{"compound": "Be6Te5O", "space_group": "P31m", "method": "LDA", "volume [Å³/atom]": 18.2}
{"compound": "trigonal Ca₂SrTe₃", "space_group": "P3̄m1", "method": "OFR2", "energy of formation [eV/atom]": -1.81}
{"compound": "InGaAsP", "space_group": "P-4m2", "system": "+1.5% uniaxial strain along [001]", "method": "GFN1-xTB (tight binding)", "remark": "without LO-TO splitting", "top optical phonon [cm-1]": 348}
{"compound": "monoclinic HgPbSe₂", "space_group": "Cm", "system": "under 4 GPa", "method": "PET-OMat-S+D3(BJ) (machine-learned potential)", "remark": "without LO-TO splitting", "top optical phonon [cm-1]": 228}
{"compound": "tetragonal Br₄Rb₂Te", "space_group": "I4/mmm", "method": "HLE17", "mean electron mass [m_e]": 1.11}
{"compound": "tetragonal Ga₅InRh₄Ru₂", "space_group": "I4/mmm", "method": "PBEsol", "energy of formation [eV/atom]": -0.53}
{"compound": "trigonal Cu₂GaO₄Sc", "space_group": "P3̄m1", "method": "PBEsol", "bulk modulus [GPa]": 154}
{"compound": "GaSiIO6", "space_group": "P312", "method": "r2SCAN", "lowest optical phonon at the zone centre (negative if imaginary) [cm⁻¹]": -131.3, "mean electronic relative permittivity": 6.221, "long-wavelength refractive index (mean over directions)": 2.494, "birefringence (extraordinary less ordinary index)": -0.217}
{"compound": "LaYCuZn", "space_group": "P4mm", "method": "MACE-MPA-0 (machine-learned potential)", "bulk modulus [GPa]": 54}
{"compound": "tetragonal ordered W₁.₅Mo₁.₅Al", "space_group": "P4̄m2", "method": "r2SCAN+SOC", "density of states within about 0.2 eV of the Fermi level [states/eV per atom]": 0.800}
{"compound": "Al2B3N5", "space_group": "I-4m2", "system": "at 2.5 GPa", "method": "r2SCAN", "volume [Å³/atom]": 7.5}
{"compound": "trigonal Cu₃NaS₂", "space_group": "P3̄m1", "method": "PET-OMAD-S (machine-learned potential)", "elastic constant C44 [GPa]": 11.76, "Poisson's ratio (Hill average)": 0.311, "longitudinal speed of sound in a polycrystal [km/s]": 3.106, "transverse speed of sound in a polycrystal [km/s]": 1.627, "elastic Debye temperature [K]": 199.3}